Calculated properties

We ran DFT (r2SCAN) on the (110) facet of pyrochlore indium germanate and found that its ionization energy is 6.05 eV. When LiCu2TaTe4 (space group P-42m) is calculated with r2SCAN+rVV10, the computed band gap is 1.17 eV. We ran Boltzmann equation in r2SCAN on La3BiO3 (space group C2/c) (temperature: 300) and found that its mean width of the phonons, as a share of their frequency, in r2SCAN at 300 K is 1.7 %. When inverse spinel nickel aluminum oxide (space group Imma) is calculated with r2SCAN+U, the largest atomic moment is 1.68 μB, the magnetisation is 0.00 T and the lead of parallel spins over the best other order is -7 meV per magnetic atom. We ran DD-r2SCANH with spin-orbit coupling on CdGaF5 (space group C2/c) and found that its excess of the least direct gap over the band gap by DD-r2SCANH is 0.00 eV. We ran DFT (r2SCAN) on the (110) surface of BeCN2 (space group Cmc21) and found that its surface energy is 0.36 J/m2. We ran DFT (r2SCAN) on aluminum monosulfide (AlS) (space group P2/m) and found that its shear modulus is 12 GPa and its Young's modulus is 32 GPa. When BAsO3 (space group P2_13) is calculated with DFT (r2SCAN), the net magnetic moment is 0.00 μB/atom. We ran a symmetry test for polarity (on r2SCAN+D4's structure) on bismuth selenobromide (BiSeBr) (space group Pnma) and found that its ideal switching field is 0 MV/cm. We ran DFT (r2SCAN) on Ti3W (space group P6_3/mmc) and found that its formation energy is 0.20 eV/atom. When Cs4Te2Se3S (space group Pm) is calculated with r2SCAN+rVV10, the largest acousto-optic figure of merit for longitudinal sound is 2059.96 10⁻¹⁵ s³/kg, the largest Brillouin figure n⁷p²/ρv is 2836.7 10⁻⁹ m² s/kg, the change of the mean refractive index with pressure is 104.08 10⁻³ per GPa and the largest stress-optic coefficient is 305.8 per TPa. We ran r2SCAN+rVV10 on YInSnTe3 (space group P3m1) and found that its net magnetic moment is 0.00 μB/atom. When the (20-21) facet of Nb4SiC3 MAX phase is calculated with DFT (r2SCAN), the surface energy is 2.21 J/m2. We ran DFT (r2SCAN) on inverse spinel magnesium aluminum oxide (space group P4_122) and found that its computed band gap is 6.08 eV. We ran DFT (r2SCAN) on Si18BC16N (space group Pm) and found that its volume is 10.4 Å³/atom. We ran r2SCAN+U on MnGa3O6 (space group P1) and found that its formation energy is -2.09 eV/atom.